Compound & Case & Method & Remark & Result \\
\hline
amorphous SiO2 containing one OH for every six silicon atoms (simulated as Si36O75H6) & one NH3 molecule, at rest in the deepest energy well of a single cell, centered 2.25 Å from the closest atom of the undisturbed matrix, with a closest contact of 1.60 Å between N and H & r2SCAN+rVV10 & the glass is a bond-switching model & atoms-in-molecules (AIM) net molecular charge 0.09 e; length of the molecule's longest bond 1.020 angstrom; displacement of the most displaced atom of the amorphous host 1.18 angstrom; deformation energy of the glass 0.25 eV \\
hydrogenated amorphous silicon carbonitride (SiCN:H) with 21% H (modelled as Si46N32C26H28) & one HF molecule, at one cell's lowest site, centred 2.01 Å from the nearest atom of the undisturbed glass, closest contact H to N 1.62 Å, at rest & r2SCAN+rVV10 & the glass is a bond-switching model; for the intact gas, which may also react with the glass & atoms-in-molecules (AIM) net molecular charge -0.10 e; molecular bond length 1.000 angstrom; displacement of the most displaced atom of the amorphous host 0.29 angstrom; deformation energy of the glass 0.13 eV \\
a-SiO2 (normal density, bond-switching model) & one CH4 molecule, at rest in the deepest energy well of a single cell, centered 3.34 Å from the closest atom of the undisturbed matrix, with a closest contact of 2.93 Å between H and O & r2SCAN+rVV10 & the glass is a bond-switching model & atoms-in-molecules (AIM) net molecular charge 0.00 e; length of the molecule's longest bond 1.093 angstrom; displacement of the most displaced atom of the amorphous host 0.03 angstrom; deformation energy of the glass 0.00 eV \\
amorphous SiOCN (hydrogen content 11 at.%, cell composition Si40O40N18C10H14) & one triplet O2 molecule, at one cell's bottleneck, in a ring of 10 Si, 4 C and 6 O atoms, centred 1.34 Å from the nearest atom of the undisturbed glass, closest contact O to H 2.14 Å, at the transition state & r2SCAN+rVV10 & the glass is a bond-switching model; the search can miss sites where the gas takes an electron or reacts; the barrier is only a lower bound for its path & atoms-in-molecules (AIM) net molecular charge -0.05 e; molecular spin population as a fraction of that of the isolated molecule 0.98; molecular bond length 1.226 angstrom; displacement of the most displaced atom of the amorphous host 1.21 angstrom; deformation energy of the glass 0.37 eV \\
amorphous SiC:H dielectric whose H atomic fraction is 42% (represented by Si40C44H60) & one NH3 molecule, at one cell's bottleneck, in a ring of 9 Si and 9 C atoms, centred 1.63 Å from the nearest atom of the undisturbed glass, closest contact H to H 1.81 Å, at the transition state & r2SCAN+rVV10 & the glass is a bond-switching model & atoms-in-molecules (AIM) net molecular charge -0.01 e; length of the molecule's longest bond 1.022 angstrom; displacement of the most displaced atom of the amorphous host 2.09 angstrom; deformation energy of the glass 1.13 eV \\
a-SiN:H with 20 at.% H (Si44N62H26 model) & one H2 molecule, most favorable site in one cell, center to nearest glass atom 2.17 Å before insertion, shortest contact after insertion 2.12 Å for H–H, no thermal motion & r2SCAN+rVV10 & the glass is a bond-switching model & atoms-in-molecules (AIM) net molecular charge -0.02 e; molecular bond length 0.749 angstrom; displacement of the most displaced atom of the amorphous host 0.04 angstrom; deformation energy of the glass 0.01 eV \\
methylated silica glass (SiCOH) with equal numbers of methyl groups and Si atoms (simulation cell Si22C22O33H66) & one HCl molecule, at rest in the deepest energy well of a single cell, centered 2.69 Å from the closest atom of the undisturbed matrix, with a closest contact of 1.84 Å between H and O & r2SCAN+rVV10 & the glass is a bond-switching model & atoms-in-molecules (AIM) net molecular charge -0.01 e; molecular bond length 1.305 angstrom; displacement of the most displaced atom of the amorphous host 0.27 angstrom; deformation energy of the glass 0.05 eV \\
amorphous-phase ZrO2 & one N2 molecule, at rest in the deepest energy well of a single cell, centered 2.01 Å from the closest atom of the undisturbed matrix, with a closest contact of 2.41 Å between N and Zr & r2SCAN+rVV10 & a learned potential made the glass; for the intact gas, which may also react with the glass & atoms-in-molecules (AIM) net molecular charge -0.13 e; molecular bond length 1.115 angstrom; displacement of the most displaced atom of the amorphous host 0.52 angstrom; deformation energy of the glass 0.47 eV \\
H-free amorphous silicon oxycarbide with 9 at.% C (Si42C10O64 model) & one N2 molecule, transition state at a single cell's bottleneck: centre to nearest atom of the empty glass 2.31 Å, ring composition 7 Si and 7 O, shortest guest–glass separation N···O 2.52 Å & r2SCAN+rVV10 & the glass is a bond-switching model; for the intact gas, which may also react with the glass & atoms-in-molecules (AIM) net molecular charge -0.02 e; molecular bond length 1.112 angstrom; displacement of the most displaced atom of the amorphous host 0.25 angstrom; deformation energy of the glass 0.27 eV \\
SiOₓ (amorphous, x = 1.5, cell formula Si44O66) & one H2 molecule, at rest in the deepest energy well of a single cell, centered 2.94 Å from the closest atom of the undisturbed matrix, with a closest contact of 2.70 Å between H and O & r2SCAN+rVV10 & the glass is a bond-switching model & atoms-in-molecules (AIM) net molecular charge 0.01 e; molecular bond length 0.747 angstrom; displacement of the most displaced atom of the amorphous host 0.05 angstrom; deformation energy of the glass 0.00 eV \\
porous organosilicate glass (SiCOH) with two methyl groups to three Si (modelled as Si27C18O45H54) & one CH4 molecule, at one cell's lowest site, centred 2.55 Å from the nearest atom of the undisturbed glass, closest contact H to H 2.34 Å, at rest & r2SCAN+rVV10 & the glass is a bond-switching model & atoms-in-molecules (AIM) net molecular charge 0.00 e; length of the molecule's longest bond 1.093 angstrom; displacement of the most displaced atom of the amorphous host 0.42 angstrom; deformation energy of the glass 0.03 eV \\
phosphorus-doped oxide (PSG) with 1 P per 8 Si (Si32P4O74 cell) & one HCl molecule, TS geometry, bottleneck site of one supercell, within a ring formed by 8 Si, 2 P and 10 O atoms, centred 2.03 Å from the closest atom of the undistorted network, shortest contact H···O = 1.36 Å & r2SCAN+rVV10 & the glass is a bond-switching model; for the intact gas, which may also react with the glass & atoms-in-molecules (AIM) net molecular charge -0.07 e; molecular bond length 1.407 angstrom; displacement of the most displaced atom of the amorphous host 1.13 angstrom; deformation energy of the glass 0.97 eV \\
sp²-bonded amorphous BN & one HF molecule, at rest in the deepest energy well of a single cell, centered 2.66 Å from the closest atom of the undisturbed matrix, with a closest contact of 1.68 Å between H and N & r2SCAN+rVV10 & the glass is a bond-switching model; for the intact gas, which may also react with the glass & atoms-in-molecules (AIM) net molecular charge -0.09 e; molecular bond length 0.977 angstrom; displacement of the most displaced atom of the amorphous host 0.06 angstrom; deformation energy of the glass 0.06 eV \\
amorphous-phase Si4O5N2 & one NH3 molecule, at rest in the deepest energy well of a single cell, centered 2.41 Å from the closest atom of the undisturbed matrix, with a closest contact of 1.53 Å between H and O & r2SCAN+rVV10 & a learned potential made the glass; bonds of the glass change & atoms-in-molecules (AIM) net molecular charge 0.01 e; length of the molecule's longest bond 1.050 angstrom; displacement of the most displaced atom of the amorphous host 0.93 angstrom; deformation energy of the glass 1.99 eV \\
OSG (SiCOH) with one methyl group per three Si atoms (modeled as Si30C10O55H30) & one triplet O2 molecule, at rest in the deepest energy well of a single cell, centered 2.75 Å from the closest atom of the undisturbed matrix, with a closest contact of 2.55 Å between O and H & r2SCAN+rVV10 & the glass is a bond-switching model; the search can miss sites where the gas takes an electron or reacts & atoms-in-molecules (AIM) net molecular charge -0.02 e; molecular spin population as a fraction of that of the isolated molecule 0.99; molecular bond length 1.225 angstrom; displacement of the most displaced atom of the amorphous host 0.11 angstrom; deformation energy of the glass 0.00 eV \\
7 at.% F-doped silica glass (SiOF) modeled as Si36F8O68 & one H2 molecule, at rest in the deepest energy well of a single cell, centered 2.77 Å from the closest atom of the undisturbed matrix, with a closest contact of 2.61 Å between H and F & r2SCAN+rVV10 & the glass is a bond-switching model & atoms-in-molecules (AIM) net molecular charge 0.01 e; molecular bond length 0.746 angstrom; displacement of the most displaced atom of the amorphous host 0.08 angstrom; deformation energy of the glass 0.00 eV \\